r²SCAN predicts that W₃RuCN in C2, #5 has an atomic volume of 12.2 Å^3/atom.

GGA-PBEsol gives InAlPSb in R3m, #160 (under uniaxial strain of +1.2% in the [11̄00] direction) a strain energy of 0.620 meV/atom and a σ_uniaxial (tensile > 0) of 0.764 GPa.

HSE predicts that SbRh₃ in Pm3̄m, #221 ((001)-plane biaxial strain: +2.4%, cell clamped out of plane) has a mean density of states in a window of roughly ±0.2 eV centred on E_F of 0.259 states/eV per atom, a mean carrier speed at the Fermi energy of 4.854 10⁵ m/s, a strain energy of 27.07 meV/atom and a half-trace of the in-plane stress tensor (compression negative) of 11.38 GPa.

GGA-PBEsol predicts that ordered Ba₀.₈₇₅Sr₀.₁₂₅Si₂ in Pm, #6 (remark: doubtful) has an ε_∞ (isotropic average) of 14.34 and a n_avg (long-wavelength limit, mean over directions) of 3.787.

SCAN+rVV10 gives PbGe₄SiN₈ in R3m, #160 an atomic volume of 10.5 Å^3/atom.

HSE gives InAl₄P₃As₂ in Imm2, #44 (under biaxial strain of -2.4% in the (001) plane) a calculated bandgap energy of 1.95 eV.

HSE predicts that V₃HfCN₃ in I4mm, #107 has a mean density of states in a window of roughly ±0.2 eV centred on E_F of 0.530 states/eV per atom.

HSEsol gives V4ReCu3As4 in I4mm a mean density of states in a window of roughly ±0.4 eV centred on E_F of 0.364 states/eV per atom.

HSEsol predicts that NaAlSnO₄ in I4̄, #82 has an atomic volume of 15.3 Å^3/atom.

GGA-PBEsol predicts that HfV₃Al₂C₂ in P3m1, #156 has a bulk modulus of 169 GPa.

GGA-PBEsol gives IrSnTe in P2₁/c, #14 a Θ_D (elastic) of 298.7 K.

HSE gives Ga₃BP₃As in Amm2, #38 a calculated bandgap energy of 1.54 eV.